NbSi2 (P6222), C40-type structure, tensile axis [10-10], uniaxial stress state
functional: r²SCAN
Nb-Si bond length (most elongated bond of this type) under a tensile strain of 12.5%: 3.269 Å
Nb-Si bond length (most elongated bond of this type) under a tensile strain of 15%: 3.385 Å
Nb-Si bond length (most elongated bond of this type) under a tensile strain of 17.5%: 3.507 Å
Nb-Si bond length (most elongated bond of this type) under a tensile strain of 20%: 3.686 Å